Crystal, Space group, System, expt., Method, Remark, Result
hexagonal TaW2B6, P6/mmm, -, -, DFT-LDA, -, density of states within about 0.2 eV of the Fermi energy 0.455 states/eV per atom
cubic ZrPd, Pm-3m, constrained to the TiPd lattice, -, DFT (PBEsol), -, density of states within about 0.2 eV of the Fermi energy 1.026 states/eV per atom; mean magnitude of the group velocity on the Fermi surface 5.727 10⁵ m/s
hexagonal InAlSe3, P6_3/mmc, -, -, DFT (PBE), doubtful, density of states within about 0.2 eV of the Fermi energy 0.010 states/eV per atom
trigonal PbIrPAs, P3m1, (0001) plane strained biaxially by +2%, -, DFT (r2SCAN), -, density of states within about 0.2 eV of the Fermi energy 0.408 states/eV per atom; mean magnitude of the group velocity on the Fermi surface 6.364 10⁵ m/s; strain energy per atom 10.10 meV atom⁻¹; average in-plane stress (σ_xx + σ_yy)/2 (tensile > 0) 3.166 GPa
MgSnGe2Sb4, Cm, +3% uniaxial strain along [010], -, DFT (PBE), -, density of states within about 0.2 eV of the Fermi energy 0.396 states/eV per atom; tension-positive uniaxial stress 1.601 GPa
orthorhombic ordered W0.5Mo0.5, Cmmm, -, -, DFT (PBE), -, density of states within about 0.2 eV of the Fermi energy 0.527 states/eV per atom
orthorhombic W2IrPt, Pmm2, -, -, DFT (PBE), -, "density of states within about 0.2 eV of the Fermi energy 0.497 states/eV per atom; mean magnitude of the group velocity on the Fermi surface 5.138 10⁵ m/s; Voigt–Reuss–Hill shear modulus 179.4 GPa; VRH Young's modulus 453.4 GPa; isotropically averaged Drude plasma energy 5.240 eV; product of resistivity and electron mean free path, averaged over directions 10.63 10⁻¹⁶ Ω m²"
zinc-blende NiO, F-43m, -, NiO (Fm-3m): ordered moment 1.77 μB (for Ni), AM05, -, density of states within about 0.2 eV of the Fermi energy 0.899 states/eV per atom; mean magnitude of the group velocity on the Fermi surface 2.679 10⁵ m/s; spin polarization near the Fermi level -44.57 %; highest spin moment of any atom 1.343 μ_B
rhombohedral RuMoN2, R-3m, -, -, rev-vdW-DF2, -, density of states within about 0.2 eV of the Fermi energy 0.733 states/eV per atom; mean magnitude of the group velocity on the Fermi surface 4.479 10⁵ m/s
trigonal ZrTa, P-3m1, -, -, rSCAN, -, density of states within about 0.2 eV of the Fermi energy 1.531 states/eV per atom; mean magnitude of the group velocity on the Fermi surface 2.834 10⁵ m/s
orthorhombic HfNbTi2Si4, Pmmm, 10 GPa, -, RPBE, -, density of states within about 0.2 eV of the Fermi energy 0.509 states/eV per atom
LaTi2SbO6, Cm, at 8 GPa, -, AM05, -, density of states within about 0.2 eV of the Fermi energy 0.175 states/eV per atom